Simulation summary

monoclinic hafnium oxide (P2<sub>1</sub>/c, monoclinic), H<sub>i</sub>–S<sub>O</sub> center, 3-fold Hf-coordinated O site, mean distance 2.08 Å, total magnetic moment 1 μB for q = +2 and 0 μB for q = +1 | HISS (remark: it has rearranged away from the named sites; one charge is never the lowest (negative U); the host also self-traps holes; such values missed their lab check) | photon energy of vertical emission on hole capture at charge +1, if radiative: 0.62 eV | vertical excitation energy from the VBM to the defect level, initial charge state +2: 3.42 eV
monoclinic ZrO2 (P21/c), Ti on Zr's site, net spin 0 μB at charge 0 and 1 μB at charge -1 | DD-r2SCAN (remark: the host also self-traps holes; such values missed their lab check) | photon energy of vertical emission on hole capture at charge -1, if radiative: 2.97 eV | vertical excitation energy from the VBM to the defect level, initial charge state 0: 5.10 eV
4H-silicon carbide, Fe<sub>Si</sub> defect, at a hexagonal (h) Si lattice site, total spin moment 4 μB in the 0 charge state and 5 μB in the -1 charge state | HSE06 (remark: such energies were too low in their lab check) | E<sub>em</sub>^vert (e⁻ capture, initial q = 0): 1.96 eV | vertical electron photoionization energy of the defect in charge state -1: 2.53 eV | photon energy of vertical emission on hole capture at charge -1, if radiative: 0.61 eV | vertical excitation energy from the VBM to the defect level, initial charge state 0: 1.18 eV
alpha-quartz silica, H<sub>i</sub>–Va<sub>Si</sub> center, m = 1 μB (q = 0) and 0 μB (q = -1), metastable geometry for q = 0 and -1 | HISS (remark: such values missed their lab check) | E<sub>em</sub>^vert (e⁻ capture, initial q = 0): 3.68 eV | vertical electron photoionization energy of the defect in charge state -1: 7.03 eV | photon energy of vertical emission on hole capture at charge -1, if radiative: 1.94 eV | vertical excitation energy from the VBM to the defect level, initial charge state 0: 5.29 eV